First-principles data

- Rb2AgInBr4 (space group P2/m): PBEsol formation energy per atom -1.15 eV atom⁻¹
- YSc2Ga2N5 (space group I4/mmm): r2SCAN formation energy per atom -1.18 eV atom⁻¹
- Ru4NiAu (space group P4/mmm): LDA formation energy per atom 0.19 eV atom⁻¹
- Fe2Ni (space group Fd-3m): optB86b-vdW formation energy per atom 0.18 eV atom⁻¹
- CaLaAg2As2 (space group P-3m1): HSE06 (remark: doubtful: it includes the strain energy of another functional's geometry) formation energy per atom -0.88 eV atom⁻¹
- CuInPd (space group P2_1/m): LDA (remark: doubtful: it includes the strain energy of another functional's geometry) formation energy per atom -0.30 eV atom⁻¹
- Ru2PtCuAl2 (space group C2): PET-OMat-S (machine-learned potential) formation energy per atom -0.35 eV atom⁻¹
- LaAgSi (space group I-4m2): HSE06 (remark: doubtful: it includes the strain energy of another functional's geometry) formation energy per atom -0.55 eV atom⁻¹
- BaSrZnO2Br2 (space group Cm): optB86b-vdW (remark: doubtful: it includes the strain energy of another functional's geometry) formation energy per atom -2.41 eV atom⁻¹
- Rb2TlNO4 (space group Imm2): LDA formation energy per atom -1.06 eV atom⁻¹
- LiOsF6 (space group P312): PBEsol (remark: doubtful: two programs disagree under PBEsol) formation energy per atom -2.11 eV atom⁻¹
- BaGa3Si (space group I4mm): PBEsol formation energy per atom -0.42 eV atom⁻¹
- InGa3P3Bi (space group R3m): LDA (remark: doubtful: it includes the strain energy of another functional's geometry) formation energy per atom -0.15 eV atom⁻¹
- TiZrIn (space group I4mm): HSE06 formation energy per atom -0.22 eV atom⁻¹
- ordered InAs0.8Sb0.2 (space group R3m): vdW-DF3-opt2 (remark: doubtful: it includes the strain energy of another functional's geometry) formation energy per atom -0.16 eV atom⁻¹
- Sr4SnTe5 (space group R-3m): LDA formation energy per atom -1.54 eV atom⁻¹
- ordered Ga0.2Al0.8Sb (space group I-4): LDA formation energy per atom -0.13 eV atom⁻¹
- Al2NP (space group P3m1): mBEEF formation energy per atom -0.85 eV atom⁻¹
- Si2Ge3C (space group Cm): r2SCAN formation energy per atom 0.21 eV atom⁻¹
- V4Pt (space group C2/m): MACE-MPA-0 (machine-learned potential) formation energy per atom -0.27 eV atom⁻¹
- HfW2N (space group Cmmm): PBEsol formation energy per atom -0.40 eV atom⁻¹
- Mn2FeSi (space group F-43m): r2SCAN+rVV10 (remark: not the ground state) formation energy per atom -0.14 eV atom⁻¹
- Rh4AlGaSi4 (space group C2/m): BLYP (remark: doubtful: it includes the strain energy of another functional's geometry) formation energy per atom -0.41 eV atom⁻¹
- Mo2IrNi (space group P4/mmm): rMS-RPBEl formation energy per atom -0.16 eV atom⁻¹